Calculated properties

- gaseous GaF3(thf)⁻, doublet, in loosely held pieces, anion of: trifluoro(tetrahydrofuran)gallium: ωB97X-D3(BJ) ZPE 3.384 eV
- gaseous Ni(CO)2(py)⁻, doublet, anion of: dicarbonyl(pyridine)nickel: ωB97X-D3(BJ) ZPE 2.806 eV
- gaseous Pd(OH)⁺, triplet, cation of: hydroxopalladium: ωB97X-D3(BJ) ZPE 0.307 eV
- gaseous B(OH)3⁺, doublet, cation of: trihydroxyborane: ωB97X-D3(BJ) ZPE 1.234 eV, lowest vibrational frequency in the harmonic approximation 212 cm⁻¹, maximum harmonic wavenumber ν̃_max 3830 cm⁻¹
- gaseous IrMeF, name: fluoro(methyl)iridium: ωB97X-D3(BJ) (remark: a ground state's spin is unsure) ZPE 0.982 eV, lowest vibrational frequency in the harmonic approximation 151 cm⁻¹, maximum harmonic wavenumber ν̃_max 3158 cm⁻¹
- gaseous GeMeCl2, name: dichloro(methyl)germanium: ωB97X-D3(BJ) ZPE 1.068 eV, lowest vibrational frequency in the harmonic approximation 123 cm⁻¹, maximum harmonic wavenumber ν̃_max 3190 cm⁻¹
- gaseous Ga(SiH3)3⁻, doublet, anion of: tris(silyl)gallium: ωB97X-D3(BJ) ZPE 1.985 eV
- gaseous GeCl2(OH)2, name: dichlorodihydroxygermane: ωB97X-D3(BJ) ZPE 0.834 eV, lowest vibrational frequency in the harmonic approximation 110 cm⁻¹, maximum harmonic wavenumber ν̃_max 3894 cm⁻¹
- gaseous ZrFCl2, name: dichlorofluorozirconium: ωB97X-D3(BJ) ZPE 0.110 eV
- gaseous GeCl2Br2, name: dibromodichlorogermane: ωB97X-D3(BJ) ZPE 0.137 eV, lowest vibrational frequency in the harmonic approximation 92 cm⁻¹, maximum harmonic wavenumber ν̃_max 472 cm⁻¹
- gaseous AsH(SiH3)⁺, singlet, rearranged, cation of: hydrido(silyl)arsenic: ωB97X-D3(BJ) ZPE 0.871 eV, lowest vibrational frequency in the harmonic approximation 275 cm⁻¹, maximum harmonic wavenumber ν̃_max 2344 cm⁻¹
- gaseous InHMe2, name: hydridodimethylindium: ωB97X-D3(BJ) ZPE 2.086 eV